When the S + Sb system (two neutral atoms in free space) (lowest state found, referenced to the free atoms) is calculated with scalar-relativistic r²SCAN (remark: not checked against measurements), the interaction energy at a separation of 1.2 Å is 60.60 eV, the interaction energy at a separation of 1.3 Å is 39.91 eV, the interaction energy at a separation of 1.4 Å is 25.27 eV, the interaction energy at a separation of 1.5 Å is 15.00 eV, the interaction energy at a separation of 1.6 Å is 7.938 eV and the interaction energy at a separation of 1.8 Å is 0.128 eV.

When AlMe3 adsorbed on β-Si3N4(0001) with 6.0 Cl and 6.0 NH per nm² (coverage 0.67 per nm², reacted: split into AlC2H6Cl (with Cl from the surface, unbound) and CH3 (on Si), 1 Al-C bond opened) is calculated with rev-vdW-DF2//r²SCAN+rVV10 (remark: not checked against measurements; counts from the monomer, though the vapour can be largely dimers; other products may be lower), the ΔE_ads, reactive, from the gas phase (exothermic < 0) is -1.23 eV.